Simulation summary

formula	symmetry	system	theory	computed band gap [eV]
ReRu2Sb	Fm-3m	on the lattice of MnRu2Sb	r²SCAN-L	0.00
MgLa2FeO6	C2/m	at 4 GPa	hybrid DFT (HSE06)	2.79
hexagonal AgHF$_{2}$	#194	(0001) biaxial strain, ε = +1.6%	GLLB-SC	4.76
hexagonal ordered InTe$_{0.5}$Se$_{0.5}$	#187	-	PBE0	1.33
tetragonal CoNi$_{3}$	#139	-	hybrid DFT (HSE06)	0.00
tetragonal BaSr$_{3}$Pd	#107	-	hybrid DFT (HSE06)	0.00
triclinic Sb$_{6}$SeS$_{5}$	#1	2 GPa	HSE06+D3(BJ)	0.00
monoclinic C$_{28}$H$_{22}$O$_{2}$S$_{4}$	#14	4 GPa	optB88-vdW	0.95
tetragonal Cs$_{5}$AuO$_{2}$Te	#123	under uniaxial strain of -0.75% in the [001] direction	SCAN+rVV10	1.25
tetragonal Cs$_{2}$NiF$_{5}$	#123	-	hybrid DFT (HSE06)	3.75
monoclinic V$_{10}$NbW	#10	-	BEEF-vdW	0.00
Sb2AsS2	C2/m	+0.75% biaxial strain in the (001) plane	HSEsol	0.55